Q: What does MACE-MPA-0 (machine-learned potential) give for Cd4 S5 Sn1 (#139)?
A: The bulk elastic modulus is 64 GPa.

Q: What does PET-OMat-S (machine-learned potential) give for O3 Sc1 V1 (#161)?
A: The bulk elastic modulus is 186 GPa.